ordered GeSe$_{0.25}$S$_{0.75}$ [P$\bar{1}$], Bi substituting for Se, ordered alloy | DD-RSH-CAM | nearest-neighbour distance d$_{NN}$ of Bi (neighbour: Ge), charge +1: 2.78 Å | Bi off-site displacement, q = +1: 0.30 Å | nearest-neighbour distance d$_{NN}$ of Bi (neighbour: Ge), charge 0: 2.76 Å | Bi off-site displacement, q = 0: 0.03 Å | nearest-neighbour distance d$_{NN}$ of Bi (neighbour: Ge), charge -1: 2.74 Å | Bi off-site displacement, q = -1: 0.21 Å